Simulation summary

DFT-r2SCAN predicts that orthorhombic Mo3Cr (space group Immm) (+2% (001) biaxial strain, out-of-plane dimension fixed) (remark: without LO-TO splitting) has a top optical phonon of 270 cm⁻¹.

DFT-PBEsol gives monoclinic MgPbSn2S3Se (space group Pm) (remark: without LO-TO splitting) a top optical phonon of 239 cm⁻¹.